First-principles data

acetylacetone (enol) adsorbed on Si(100)-(2×1), with one NH2 and one H on each dimer, and every NH2 on the same side of the row, coverage 0.85 per nm², reacted: 1 of its O on 1 Si, 1 of its C on 1 Si, inserted into a surface bond, and in the surface 1 Si-Si bond opened by HSE06-D3//r2SCAN+rVV10 (remark: not checked against measurements; other products may be lower) => reaction energy for chemisorption from the gas, with reaction at the surface (negative = exothermic) -1.16 eV
GaN(0001) with NH2 on three of every four top Ga atoms and NH3 on the fourth, with adsorbed CF2, coverage 0.95 per nm², reacted: CHF2 (with H from the surface, on N) by ωB97M-V//r2SCAN+rVV10 (remark: not checked against measurements; the slab has an unscreened polarization field; other products may be lower) => reaction energy for chemisorption from the gas, with reaction at the surface (negative = exothermic) -2.55 eV
F2 adsorbed on silanol-terminated α-quartz SiO2(0001), 9.7 geminal Si–OH nm⁻², coverage 0.70 per nm², reacted: split into OHF (with OH from the surface, unbound) and F (on Si), 1 F-F bond opened by HSE06-D3//r2SCAN+rVV10 (remark: the same calculation in r2SCAN+rVV10 missed its lab check; other products may be lower) => reaction energy for chemisorption from the gas, with reaction at the surface (negative = exothermic) -1.77 eV
AlHMe2 adsorbed on bare α-Al2O3(0001), coverage 0.73 per nm², reacted: split into AlCH3 (on O), H (on Al) and CH3 (on Al), 1 Al-H and 1 Al-C bonds opened by r2SCAN+rVV10 (remark: not checked against measurements; counts from the monomer, though the vapour can be largely dimers) => reaction energy for chemisorption from the gas, with reaction at the surface (negative = exothermic) -4.42 eV